Al1 N1, Sc–vacancy defect pair (Sc_Al–Va_Al), charge 0, spin 3/2, about Cs symmetry, nucleus: Al with 4 N at 1.86 to 1.89 Å, 3.8 Å from the atom with the most spin, mean of 2 alike by HSE06 => quadrupole coupling eQVzz/h of ²⁷Al -3.12 MHz, field-gradient asymmetry η 0.80, net spin on the atom (in its Voronoi cell) -0.001 electrons, net s spin on the atom (in its PAW sphere) -0.003 electrons, net p spin on the atom (in its PAW sphere) -0.004 electrons, net d spin on the atom (in its PAW sphere) 0.004 electrons
α-Al₂O₃ [R3̄c, rhombohedral], Os atom occupying an Al lattice site (Os_Al), charge -2, spin 1/2, about C1 symmetry, nucleus: Al with 6 O at 1.74 to 2.05 Å, 3.53 Å from the atom with the most spin by DD-PBE0 on HSE06 geometries (remark: this charge is never the stable one) => quadrupole coupling eQVzz/h of ²⁷Al -10.5 MHz, net spin on the atom (in its Voronoi cell) 0.001 electrons